Computed values

Cl on O's site next to Nb on Zr's site in monoclinic ZrO2 in P21/c (charge -1, spin 1/2, on the O site with 3 Zr at a mean 2.09 Å, about C1 symmetry, nucleus: Zr with 7 O at 2.06 to 2.30 Å, 3.4 Å from the atom with the most spin) was studied in PBEsol on HSE06 geometries (remark: hardly checked against measurements for such a metal; the isotropic part lacks core polarization), where its axial hyperfine parameter b of ⁹¹Zr (defined by A∥ = a + 2b) equals 0.58 MHz.